DFT results

rev-vdW-DF2 run on reaction SiF2N(CH3)2(a) → SiFN(CH3)2(a) + F(a) on IrSi(011), Si termination, b < a < c axis convention (remark: this method missed its lab check) finished: activation energy (E_a) relative to the adsorbed reactant state = 0.63 eV
optB88-vdW//rev-vdW-DF2 run on dissociation of an adsorbed C6 chain into 2 adsorbed CCC fragments on the Ir(111) surface, chain-C6: a chain of bare carbon atoms (remark: the same calculation in rev-vdW-DF2 missed its lab check) finished: activation energy (E_a) relative to the adsorbed reactant state = 2.39 eV
r2SCAN+rVV10//rev-vdW-DF2 run on H2 dissociation (H2* → 2 H*) on Mo(110) with 2.3 preadsorbed C6H6 per nm², 1.75 nm² cell (remark: the same calculation in rev-vdW-DF2 missed its lab check on clean surfaces' barriers) finished: activation energy (E_a) relative to the adsorbed reactant state = 0.03 eV, reverse activation barrier from the separately adsorbed products = 1.05 eV, TS energy vs. gas-phase reactant = -0.50 eV
rev-vdW-DF2 run on dissociation of adsorbed TiBr2 into adsorbed TiBr and Br on the N/Ti-terminated TiN(100) surface (remark: this method missed its lab check) finished: activation energy (E_a) relative to the adsorbed reactant state = 1.45 eV
optB88-vdW//rev-vdW-DF2 run on dissociation of adsorbed CH3CH2CH2C into adsorbed CH3CH2CHC and H on the Al/Ir-terminated IrAl(110) surface (remark: the same calculation in rev-vdW-DF2 missed its lab check) finished: activation energy (E_a) relative to the adsorbed reactant state = 0.69 eV
optB88-vdW//rev-vdW-DF2 run on RuOF(a) → RuO(a) + F(a) on the Ru(0001) surface with a preadsorbed oxygen density of 7.9 atoms/nm², 1.02 nm² cell (remark: the same calculation in rev-vdW-DF2 missed its lab check on clean surfaces' barriers; the barrier may be too high, as the path starts above the reactants' lowest state) finished: activation energy (E_a) relative to the adsorbed reactant state = 1.25 eV, reverse activation barrier from the separately adsorbed products = 0.25 eV, ΔE_TS relative to the clean surface (gas-phase reference for both) = 1.65 eV
optB88-vdW//rev-vdW-DF2 run on the reaction cyclo[CH(SiCl3)CHCHCHCH]* → cyclo[CH(SiCl2)CHCHCHCH]* + Cl* on Si-terminated tetragonal MoSi2(112) (remark: the same calculation in rev-vdW-DF2 missed its lab check) finished: activation energy (E_a) relative to the adsorbed reactant state = 1.61 eV, TS energy vs. gas-phase reactant = -0.37 eV
r2SCAN+rVV10//rev-vdW-DF2 run on C–C scission C2(a) → 2 C(a) on the Rh(211) slab (remark: the same calculation in rev-vdW-DF2 missed its lab check; the slab's lower magnetic state isn't used) finished: activation energy (E_a) relative to the adsorbed reactant state = 1.53 eV
rev-vdW-DF2 run on reaction Si(CH3)(N(C(CH3)(NCH3))(CH3))* → Me-amd* + SiCH3* on Cu(111), Me-amd: N,N'-dimethylacetamidinate (remark: this method missed its lab check) finished: activation energy (E_a) relative to the adsorbed reactant state = 0.46 eV
r2SCAN+rVV10//rev-vdW-DF2 run on H atom transfer from adsorbed CH2CCHCHCHCHCHCH to the Al-terminated θ-CuAl2(001) surface, leaving CHCHCHCHCHCHCCH* (remark: the same calculation in rev-vdW-DF2 missed its lab check) finished: activation energy (E_a) relative to the adsorbed reactant state = 1.82 eV
optB88-vdW//rev-vdW-DF2 run on dissociation of adsorbed AlH3Cl into adsorbed AlH2Cl and H on the Al/Ni-terminated NiAl(110) surface (remark: the same calculation in rev-vdW-DF2 missed its lab check) finished: activation energy (E_a) relative to the adsorbed reactant state = 0.06 eV
RPBE//rev-vdW-DF2 run on CHC(ads) → C2(ads) + H(ads) on ε-TaN(10-11) (N termination) finished: activation energy (E_a) relative to the adsorbed reactant state = 0.98 eV
r2SCAN+rVV10//rev-vdW-DF2 run on CH3OH(ads) → CH2OH(ads) + H(ads) on Al-terminated γ-TiAl(110) (remark: the same calculation in rev-vdW-DF2 missed its lab check; the slab's lower magnetic state isn't used) finished: activation energy (E_a) relative to the adsorbed reactant state = 1.71 eV, TS energy vs. gas-phase reactant = 0.90 eV
r2SCAN+rVV10//rev-vdW-DF2 run on decomposition of the CoH adsorbate to Co and H adatoms on silicon-terminated CoSi2(111) (remark: the same calculation in rev-vdW-DF2 missed its lab check) finished: activation energy (E_a) relative to the adsorbed reactant state = 0.00 eV
rev-vdW-DF2 run on reaction Ti(N(CH3)2)* → Ti* + N(CH3)2* on Si-terminated C54-TiSi2(111) (remark: this method missed its lab check; the saddle has no imaginary mode on a rigid slab; the surface itself rearranges) finished: activation energy (E_a) relative to the adsorbed reactant state = 1.19 eV
optB88-vdW//rev-vdW-DF2 run on surface decomposition of C2H5* to CH3CH* + H* on the Al termination of Al3Ti(110) (remark: the same calculation in rev-vdW-DF2 missed its lab check) finished: activation energy (E_a) relative to the adsorbed reactant state = 1.13 eV